Computed values

DFT (LDA) run on HfGeO4 (Cmmm) finished: effective mass of electrons = 0.35 m₀
DFT-r2SCAN run on monoclinic Ba₄Mg₂BiAsSb₂ (Pm) finished: effective mass of electrons = 0.44 m₀
r²SCAN+D3(BJ)-ATM+SOC run on monoclinic ordered In₀.₅Al₀.₂₅Ga₀.₂₅S₀.₂₅Se₀.₇₅ (Cm) (remark: doubtful) finished: effective mass of electrons = 0.19 m₀
DFT-PBEsol run on trigonal SrCa₂P₂ (P3̄m1) finished: effective mass of electrons = 0.70 m₀
r²SCAN+D3(BJ) run on monoclinic ordered K₀.₅Na₁.₅HOCl (Pm) finished: effective mass of electrons = 0.45 m₀
DFT-HSE06 run on AgCuSc2Se4 (I-42m) finished: effective mass of electrons = 1.52 m₀
MS-PBEl run on monoclinic Cu₂CdGeS₂Se₂ (C2) finished: effective mass of electrons = 0.07 m₀
AM05 run on monoclinic ordered PbS₀.₇₅Se₀.₂₅ (C2/m) (remark: doubtful: the gap is so narrow that the bands may be inverted) finished: effective mass of electrons = 0.13 m₀
rev-vdW-DF2 run on orthorhombic Li₂SiSSe₂ (Imm2) finished: effective mass of electrons = 0.45 m₀
r²SCAN+D3(BJ)-ATM run on tetragonal Ba₂LaO₃F (P4/nmm) finished: effective mass of electrons = 0.76 m₀
HISS run on monoclinic Tl₂SnZn₂Te₄ (C2/m) finished: effective mass of electrons = 0.21 m₀
r²SCAN+rVV10 run on SrPb2O2F2 (C2/m) finished: effective mass of electrons = 0.82 m₀